HSE06 run on VTe4 in P4/mcc, no. 124 finished: calculated band gap = 0.00 eV
optB86b-vdW run on SnMoO4 in I41md, no. 109 (remark: not the ground state; doubtful: it includes the strain energy of another functional's geometry) finished: formation energy = -1.91 eV/atom
r2SCAN run on MgZn4Se2Te3 in R3m, no. 160 finished: calculated smallest direct gap = 1.151 eV
r2SCAN run on CdHgZnTe3 in Cm finished: lowest optical phonon at the zone centre (negative if imaginary) = 27.03 cm⁻¹, mean lattice thermal conductivity at 300 K = 1.698 W/(m K), mean lattice thermal conductivity at 300 K with a single isotope of each element = 1.707 W/(m K)